Computed values

Mn6NiBi2 in P-62m, -3% biaxial strain in the (10-10) plane
functional: TM
magnetization M: 0.04 Bohr magnetons per atom

WVSTe3 in P3m1, spins ferromagnetic
functional: r²SCAN+rVV10
magnetization M: 0.16 Bohr magnetons per atom

BaVO3 in Pm-3m
functional: WC
remark: doubtful
magnetization M: 0.00 Bohr magnetons per atom

Co7Li4O16 in #4
functional: PBEsol+SOC
magnetization M: 0.41 Bohr magnetons per atom

ordered MnCo2Si0.5Ge0.5 in #123
functional: MS0
magnetization M: 1.25 Bohr magnetons per atom

Au3Cr in #139
functional: WC
magnetization M: 0.00 Bohr magnetons per atom

TiWAl10 in P312, +1.5% biaxial strain in the (0001) plane
functional: HSE06
remark: doubtful
magnetization M: 0.10 Bohr magnetons per atom

Co5Cu7 in Cmmm
functional: optB88-vdW
magnetization M: 0.62 Bohr magnetons per atom

Ni2Co3IrRu2 in #47, +1.5% biaxial strain in the (001) plane, other dimensions held
functional: PBEsol
magnetization M: 0.74 Bohr magnetons per atom

CrNa6S4 in #186, spins alternating (0001) planes
functional: r2SCAN
magnetization M: 0.00 Bohr magnetons per atom

Dy2BiO2 in I4/mmm, at 10 GPa
functional: HSE06
magnetization M: 2.04 Bohr magnetons per atom

Co2IrNi3Ga2 in P-4m2, +1.5% biaxial strain in the (001) plane, other dimensions held
functional: r²SCAN+rVV10
magnetization M: 0.59 Bohr magnetons per atom